Formula & Symmetry & System & Theory & Result & experiment \\
\hline
barium yttrium oxide (BaY$_2$O$_4$) & Fd$\bar{3}$m, No. 227 & - & DFT-HSE06 & formation energy per atom -3.42 eV atom⁻¹ & - \\
Cu-Pt-Au compound Cu$_7$PtAu & Imm2, No. 44 & - & DFT-PBEsol & V/N 12.4 A^3/atom & - \\
ferroelectric orthorhombic ZrO$_2$ & - & (110) surface plane, 10.9-Å-thick slab & DFT-r2SCAN & E$_{vac}$ − E$_{CBM}$ 1.83 eV & ZrO2 (phase not stated): electron affinity 2.5 eV \\
Nb-Co-Al compound Nb$_2$Co$_3$Al & P6$_3$/mmc, No. 194 & - & DFT-PBEsol & softest optical mode frequency at q = 0 (negative if unstable) 48.87 cm^-1 & - \\